Calculated properties

Cu₄Ge₂SeSTe₄ (space group Cm) by vdW-DF-cx → DOS within ~0.4 eV of E_F 0.307 states/eV per atom
Y₆SbP₂Se₃ (space group P1̄), phosphorus-site sulfur, substitution level 1/6 by DFT (PBEsol) → DOS within ~0.4 eV of E_F 0.338 states/eV per atom
Sc2AsSb (space group P4/mmm), Se substituting for As, 1 in 8 by HSE06 hybrid DFT → DOS within ~0.4 eV of E_F 0.136 states/eV per atom
TbGa₆ (space group P4/nbm) by r2SCAN meta-GGA → DOS within ~0.4 eV of E_F 0.680 states/eV per atom, electron spin polarization in an energy window around E_F -75.17 %, highest spin moment of any atom 5.974 μ_B
In₄NP₂As (space group Pmm2), phosphorus-site tellurium, substitution level 1/8 by r²SCAN+SOC → DOS within ~0.4 eV of E_F 0.102 states/eV per atom
hexagonal Ti₅Si₃, titanium-site niobium (15-fold site), 10% Nb doping by MVS → DOS within ~0.4 eV of E_F 0.701 states/eV per atom
CaBi (space group P4/mmm) by HSE06 hybrid DFT → DOS within ~0.4 eV of E_F 0.297 states/eV per atom
ZrTe₂ (space group C2/m) by HSE06+D3(BJ) → DOS within ~0.4 eV of E_F 0.205 states/eV per atom
Pt₃In₂ (space group P6₃/mmc), platinum-site silver, substitution level 1/24 by HISS → DOS within ~0.4 eV of E_F 0.165 states/eV per atom
BaMg₄Ge₂Si (space group P4/mmm), neutral vacancy on the silicon sublattice, supercell size: 32 atoms by r2SCAN meta-GGA → DOS within ~0.4 eV of E_F 0.218 states/eV per atom
A15 Mo3Ge (space group Pm-3n), In substituting for Mo, 1 in 24 by HISS → DOS within ~0.4 eV of E_F 0.390 states/eV per atom
Hf₆CN₅ (space group R3̄), neutral vacancy on the nitrogen sublattice (site 1 of 3), supercell size: 48 atoms by HISS → DOS within ~0.4 eV of E_F 0.166 states/eV per atom